Computed values

| formula | symmetry | theory | result |
|---|---|---|---|
| RbNaPuBr6 | P-31c | r2SCAN+U | sizes of spin moments (with spin-orbit coupling, Pu) 3.82 μB; net spin moment (with spin-orbit coupling) 3.87 μB per formula unit |
| Ca5Si3 | No. 140 | r²SCAN | interband ε2 (0.5 eV) 3.7; interband ε2 (0.75 eV) 3.7; interband ε2 (1 eV) 6.7; interband ε2 (1.25 eV) 7.4; interband ε2 (1.5 eV) 9.9; interband ε2 (2 eV) 13 |
| NbVCAs | No. 186 | r²SCAN | energy of formation -0.7 eV/atom |
| Cs3Rb2BaI6 | No. 12 | r2SCAN+rVV10 | states at Fermi level with spin-orbit coupling 0.39 per eV per atom |